Relaxed structures from a DFT study of CH3CH(CH3)NC(CH2)NCH(CH3)CH3 adsorbed on Co/Si-terminated CoSi2(110)

They can include metastable forms and reference structures, such as a clean host or a free molecule. Learned potentials proposed many of the starting structures, and made any amorphous part.

A slab (C8Co40H16N2Si80), relaxed in rev-vdW-DF2 with the first 72 atoms held:
146
Lattice="13.1029 0 0 -4.3676 12.3535 0 0 0 25" pbc="T T F"
Co 0 0 6
Co 6.551 0 6
Si 2.184 0.772 6
Si 8.735 0.772 6
Si 0 2.316 6
Si 6.551 2.316 6
Co 2.184 3.088 6
Co 8.735 3.088 6
Si 4.368 3.861 6
Si 10.919 3.861 6
Si 2.184 5.405 6
Si 8.735 5.405 6
Co -2.184 6.177 6
Co 4.368 6.177 6
Si 0 6.949 6
Si 6.551 6.949 6
Si -2.184 8.493 6
Si 4.368 8.493 6
Co 0 9.265 6
Co 6.552 9.265 6
Si 2.184 10.037 6
Si 8.735 10.037 6
Si 0 11.581 6
Si 6.551 11.581 6
Co 3.276 0 7.891
Co 9.827 0 7.891
Si 5.46 0.772 7.891
Si 12.011 0.772 7.891
Si 3.276 2.316 7.891
Si 9.827 2.316 7.891
Co -1.092 3.088 7.891
Co 5.459 3.088 7.891
Si 1.092 3.861 7.891
Si 7.643 3.861 7.891
Si -1.092 5.405 7.891
Si 5.46 5.405 7.891
Co 1.092 6.177 7.891
Co 7.643 6.177 7.891
Si 3.276 6.949 7.891
Si 9.827 6.949 7.891
Si 1.092 8.493 7.891
Si 7.643 8.493 7.891
Co -3.276 9.265 7.891
Co 3.276 9.265 7.891
Si -1.092 10.037 7.891
Si 5.46 10.037 7.891
Si -3.276 11.581 7.891
Si 3.276 11.581 7.891
Co 0 0 9.783
Co 6.551 0 9.783
Si 2.184 0.772 9.783
Si 8.735 0.772 9.783
Si 0 2.316 9.783
Si 6.551 2.316 9.783
Co 2.184 3.088 9.783
Co 8.735 3.088 9.783
Si 4.368 3.861 9.783
Si 10.919 3.861 9.783
Si 2.184 5.405 9.783
Si 8.735 5.405 9.783
Co -2.184 6.177 9.783
Co 4.368 6.177 9.783
Si 0 6.949 9.783
Si 6.551 6.949 9.783
Si -2.184 8.493 9.783
Si 4.368 8.493 9.783
Co 0 9.265 9.783
Co 6.552 9.265 9.783
Si 2.184 10.037 9.783
Si 8.735 10.037 9.783
Si 0 11.581 9.783
Si 6.551 11.581 9.783
Co 5.462 3.09 11.617
Co 7.636 6.182 11.626
Co -3.275 9.262 11.628
Co 5.46 12.346 11.639
Co -1.092 12.352 11.629
Si 5.475 0.766 11.708
Si 12.012 0.753 11.697
Si 3.291 2.305 11.667
Si 9.807 2.298 11.685
Co 12.001 3.086 11.678
Si 1.104 3.834 11.697
Si 7.647 3.86 11.689
Si -1.125 5.41 11.715
Si 5.454 5.405 11.694
Si 9.829 6.931 11.703
Si 3.301 6.964 11.683
Si 1.107 8.522 11.669
Si 7.636 8.505 11.705
Co 3.289 9.278 11.651
Si -1.087 10.037 11.683
Si 5.485 10.03 11.71
Si -3.278 11.588 11.694
Si 3.265 11.599 11.709
Co 1.064 6.173 11.778
Si 2.342 5.321 13.414
Si 8.761 0.756 13.549
Si 0.067 2.307 13.477
Co 2.282 3.031 13.531
Co 8.702 3.072 13.542
Si 10.853 3.869 13.499
Si 6.619 6.946 13.548
Si -2.199 8.517 13.53
Si 4.377 8.5 13.53
Co 0.001 9.278 13.534
Si 2.169 10.046 13.538
Si -0.013 11.604 13.544
Si 6.542 11.598 13.546
Co 6.558 0.017 13.59
Si 2.23 0.713 13.596
Si 6.502 2.342 13.555
Si 4.467 3.839 13.603
Si 8.693 5.415 13.551
Co 10.853 6.149 13.615
Co 4.418 6.192 13.569
Si -0.051 7.01 13.57
Co 6.57 9.273 13.591
Si 8.78 10.013 13.555
Co -4.355 12.34 13.564
N -0.987 3.504 14.901
N -0.743 5.992 15.018
C -0.211 4.659 15.271
H 11.341 1.648 15.358
C 1.104 4.502 15.62
H 1.524 3.511 15.819
H -1.291 7.82 15.821
C 11.612 2.529 15.971
H 9.613 3.424 15.999
H 1.697 5.344 15.97
C -0.958 6.863 16.255
H 0.459 1.656 16.431
H 1.121 7.523 16.409
H 10.145 6.062 16.551
C 10.348 2.982 16.693
C -0.409 2.093 16.947
H 9.876 2.098 17.146
C -2.073 6.339 17.142
C 0.307 7.159 17.055
H 10.556 3.703 17.491
H 12.274 1.315 17.601
H -0.072 2.925 17.584
H 0.655 6.287 17.628
H -1.736 5.471 17.726
H 0.078 7.958 17.776
H -2.367 7.124 17.855

A slab (C8Co40H16N2Si80), relaxed in rev-vdW-DF2 with the first 72 atoms held:
146
Lattice="13.1029 0 0 -4.3676 12.3535 0 0 0 25" pbc="T T F"
Co 0 0 6
Co 6.551 0 6
Si 2.184 0.772 6
Si 8.735 0.772 6
Si 0 2.316 6
Si 6.551 2.316 6
Co 2.184 3.088 6
Co 8.735 3.088 6
Si 4.368 3.861 6
Si 10.919 3.861 6
Si 2.184 5.405 6
Si 8.735 5.405 6
Co -2.184 6.177 6
Co 4.368 6.177 6
Si 0 6.949 6
Si 6.551 6.949 6
Si -2.184 8.493 6
Si 4.368 8.493 6
Co 0 9.265 6
Co 6.552 9.265 6
Si 2.184 10.037 6
Si 8.735 10.037 6
Si 0 11.581 6
Si 6.551 11.581 6
Co 3.276 0 7.891
Co 9.827 0 7.891
Si 5.46 0.772 7.891
Si 12.011 0.772 7.891
Si 3.276 2.316 7.891
Si 9.827 2.316 7.891
Co -1.092 3.088 7.891
Co 5.459 3.088 7.891
Si 1.092 3.861 7.891
Si 7.643 3.861 7.891
Si -1.092 5.405 7.891
Si 5.46 5.405 7.891
Co 1.092 6.177 7.891
Co 7.643 6.177 7.891
Si 3.276 6.949 7.891
Si 9.827 6.949 7.891
Si 1.092 8.493 7.891
Si 7.643 8.493 7.891
Co -3.276 9.265 7.891
Co 3.276 9.265 7.891
Si -1.092 10.037 7.891
Si 5.46 10.037 7.891
Si -3.276 11.581 7.891
Si 3.276 11.581 7.891
Co 0 0 9.783
Co 6.551 0 9.783
Si 2.184 0.772 9.783
Si 8.735 0.772 9.783
Si 0 2.316 9.783
Si 6.551 2.316 9.783
Co 2.184 3.088 9.783
Co 8.735 3.088 9.783
Si 4.368 3.861 9.783
Si 10.919 3.861 9.783
Si 2.184 5.405 9.783
Si 8.735 5.405 9.783
Co -2.184 6.177 9.783
Co 4.368 6.177 9.783
Si 0 6.949 9.783
Si 6.551 6.949 9.783
Si -2.184 8.493 9.783
Si 4.368 8.493 9.783
Co 0 9.265 9.783
Co 6.552 9.265 9.783
Si 2.184 10.037 9.783
Si 8.735 10.037 9.783
Si 0 11.581 9.783
Si 6.551 11.581 9.783
Co 3.275 0.004 11.628
Co 5.467 3.083 11.626
Co 7.641 6.175 11.617
Co -3.276 9.267 11.629
Co 3.275 9.273 11.639
Si 11.996 0.743 11.67
Si 5.467 0.76 11.705
Si 3.275 2.334 11.703
Si 9.802 2.301 11.683
Si 1.125 3.855 11.715
Si 7.649 3.86 11.694
Si -1.104 5.431 11.697
Si 5.456 5.405 11.689
Co 1.102 6.179 11.678
Si 3.295 6.967 11.685
Si 9.812 6.96 11.667
Si 1.09 8.512 11.697
Si 7.628 8.499 11.708
Si -1.09 10.031 11.694
Si 5.47 10.02 11.709
Si -3.28 11.582 11.683
Si 3.251 11.588 11.71
Co 5.446 12.341 11.652
Co -1.064 3.093 11.778
Si 10.76 3.944 13.414
Si 2.2 0.748 13.531
Si 8.725 0.765 13.53
Si 6.483 2.319 13.549
Si 2.25 5.395 13.5
Co 4.401 6.193 13.542
Co 10.821 6.234 13.531
Si -0.067 6.958 13.477
Si 4.343 8.509 13.549
Si 2.193 10.021 13.545
Si 8.749 10.015 13.544
Si 6.566 11.572 13.538
Co 8.735 12.341 13.534
Si 0.053 2.256 13.57
Co 2.251 3.116 13.615
Co 8.685 3.073 13.57
Si 4.411 3.85 13.551
Si 8.636 5.426 13.603
Si 6.601 6.923 13.555
Si -2.23 8.552 13.596
Co 6.545 9.249 13.59
Co -0.012 9.279 13.564
Si -0.045 11.606 13.555
Co 2.165 12.345 13.591
N 0.99 5.762 14.902
N 0.744 3.274 15.019
C 0.213 4.607 15.274
H 1.768 7.618 15.352
C -1.099 4.765 15.629
H 1.306 1.452 15.825
H -1.519 5.756 15.829
H 11.409 3.922 15.975
H 3.494 5.842 15.999
C 1.496 6.74 15.968
C 0.956 2.403 16.257
H 11.983 1.725 16.385
H -0.452 7.62 16.425
H 2.946 3.219 16.579
C 2.76 6.289 16.691
C 0.416 7.182 16.944
C -0.314 2.09 17.042
H 3.235 7.175 17.138
C 2.053 2.942 17.157
H 2.553 5.573 17.494
H -0.674 2.954 17.62
H 0.076 6.354 17.583
H 0.838 7.961 17.594
H 1.7 3.813 17.727
H -0.085 1.286 17.758
H 2.339 2.165 17.882

A slab (C8Co40H16N2Si80), relaxed in rev-vdW-DF2 with the first 72 atoms held:
146
Lattice="13.1029 0 0 -4.3676 12.3535 0 0 0 25" pbc="T T F"
Co 0 0 6
Co 6.551 0 6
Si 2.184 0.772 6
Si 8.735 0.772 6
Si 0 2.316 6
Si 6.551 2.316 6
Co 2.184 3.088 6
Co 8.735 3.088 6
Si 4.368 3.861 6
Si 10.919 3.861 6
Si 2.184 5.405 6
Si 8.735 5.405 6
Co -2.184 6.177 6
Co 4.368 6.177 6
Si 0 6.949 6
Si 6.551 6.949 6
Si -2.184 8.493 6
Si 4.368 8.493 6
Co 0 9.265 6
Co 6.552 9.265 6
Si 2.184 10.037 6
Si 8.735 10.037 6
Si 0 11.581 6
Si 6.551 11.581 6
Co 3.276 0 7.891
Co 9.827 0 7.891
Si 5.46 0.772 7.891
Si 12.011 0.772 7.891
Si 3.276 2.316 7.891
Si 9.827 2.316 7.891
Co -1.092 3.088 7.891
Co 5.459 3.088 7.891
Si 1.092 3.861 7.891
Si 7.643 3.861 7.891
Si -1.092 5.405 7.891
Si 5.46 5.405 7.891
Co 1.092 6.177 7.891
Co 7.643 6.177 7.891
Si 3.276 6.949 7.891
Si 9.827 6.949 7.891
Si 1.092 8.493 7.891
Si 7.643 8.493 7.891
Co -3.276 9.265 7.891
Co 3.276 9.265 7.891
Si -1.092 10.037 7.891
Si 5.46 10.037 7.891
Si -3.276 11.581 7.891
Si 3.276 11.581 7.891
Co 0 0 9.783
Co 6.551 0 9.783
Si 2.184 0.772 9.783
Si 8.735 0.772 9.783
Si 0 2.316 9.783
Si 6.551 2.316 9.783
Co 2.184 3.088 9.783
Co 8.735 3.088 9.783
Si 4.368 3.861 9.783
Si 10.919 3.861 9.783
Si 2.184 5.405 9.783
Si 8.735 5.405 9.783
Co -2.184 6.177 9.783
Co 4.368 6.177 9.783
Si 0 6.949 9.783
Si 6.551 6.949 9.783
Si -2.184 8.493 9.783
Si 4.368 8.493 9.783
Co 0 9.265 9.783
Co 6.552 9.265 9.783
Si 2.184 10.037 9.783
Si 8.735 10.037 9.783
Si 0 11.581 9.783
Si 6.551 11.581 9.783
Co 9.825 -0.001 11.63
Co -1.09 3.092 11.617
Co 5.47 3.106 11.645
Co 1.1 6.173 11.624
Co 7.636 6.173 11.642
Co 3.268 9.264 11.624
Si 5.484 0.798 11.673
Si 11.993 0.784 11.665
Si 3.288 2.349 11.681
Si 9.816 2.329 11.708
Si 1.096 3.857 11.693
Si 7.666 3.854 11.711
Si -1.093 5.409 11.688
Si 5.444 5.426 11.711
Si 3.29 6.946 11.706
Si 9.815 6.923 11.682
Si 1.071 8.489 11.708
Si 7.621 8.485 11.695
Co 9.824 9.256 11.671
Si -1.079 10.007 11.717
Si 5.462 10.037 11.693
Si -3.305 11.583 11.7
Si 3.274 11.586 11.684
Co -1.083 12.325 11.788
Si 2.048 0.906 13.407
Co 6.563 0.002 13.537
Co 13.011 0.081 13.526
Si 8.764 0.768 13.548
Si 6.561 2.313 13.542
Si 4.385 3.867 13.537
Si 2.157 5.473 13.55
Co 10.914 6.143 13.544
Si 0.025 6.902 13.547
Si 6.572 6.946 13.549
Si -2.163 8.43 13.487
Si 2.212 10.031 13.523
Si 8.686 10.089 13.473
Si -0.048 2.412 13.607
Co 2.188 3.149 13.566
Co 8.751 3.101 13.591
Si 10.96 3.825 13.553
Si 8.715 5.426 13.553
Co 4.368 6.195 13.594
Si 4.321 8.525 13.557
Co -0.015 9.192 13.623
Co 6.524 9.267 13.561
Si 0.083 11.527 13.576
Si 6.479 11.603 13.603
N -2.964 9.549 14.853
N -0.685 10.556 15.031
C -2.124 10.663 15.192
H 8.889 8.025 15.483
C -2.685 11.862 15.546
H -3.757 11.949 15.759
H 2.307 0.312 15.944
C 9.515 8.768 16.012
H 1.674 11.969 16.054
H -1.883 7.415 16.188
H 1.826 9.444 16.19
H 7.848 10.151 16.296
H 0.366 8.461 16.426
C -0.005 10.617 16.421
H 4.525 0.455 16.462
C 0.862 9.397 16.716
C 0.761 11.913 16.671
C -2.539 8.026 16.828
C 8.608 9.618 16.889
H -0.857 10.598 17.118
H -1.919 8.717 17.418
H 10.056 7.347 17.529
H 9.178 10.344 17.487
H 8.076 8.952 17.584
H 1.071 11.946 17.727
H 1.068 9.364 17.798
